First-principles data

Ga12Te3Se3S4 [P2/m, #10] by DFT (PBEsol) → enthalpy of formation -0.33 eV atom⁻¹